{"formula": "RhNi3Pd2", "sg": "P4/mmm", "xc": "PET-OMat-S (machine-learned potential)", "mean atomic volume [Å³ per atom]": 13}